Computed values

[r2SCAN+rVV10] trigonal NiPt₂S₆ (P3̄1m): calculated E_gap = 0.1 eV
[DFT-HSE06] tetragonal RbSrBi (P4/nmm): calculated E_gap = 1.3 eV
[DFT-HSE06] Na2Ca2Th3N6 (R-3m): calculated E_gap = 2.5 eV
[r2SCAN+rVV10] monoclinic GeAs₂O₇ (P2₁): calculated E_gap = 3.5 eV
[DFT-HSE06] triclinic GdSn₂V₈SbO₂₈ (P1̄): calculated E_gap = 3.9 eV
[r2SCANh] monoclinic GdCuHg₇Zn₇Se₈S₈ (Cm): calculated E_gap = 0.7 eV
[DFT-r2SCAN] tetragonal Ti₃In₂Sn (P4/mmm): calculated E_gap = 0.0 eV
[DFT-r2SCAN] tetragonal NiRhAs (P4/nmm): calculated E_gap = 0.0 eV
[DFT-HSE06] tetragonal In₂GaAlSb₄ (I4̄): calculated E_gap = 0.8 eV
[DFT-HSE06] rhombohedral Ni₂Cu₂Zn₃Ge (R3̄m): calculated E_gap = 0.0 eV
[DFT-HSE06] K2Mo3Te4 (Pm-3m): calculated E_gap = 1.0 eV
[DFT-HSE06] rhombohedral KTiO(OH)₃ (R3̄): calculated E_gap = 6.8 eV